First-principles data

| Crystal | Symmetry | Theory | Density of states within about 0.2 eV of the Fermi energy [states/eV per atom] |
|---|---|---|---|
| TaMoRu3Ag3 | No. 187 | OFR2 | 0.818 |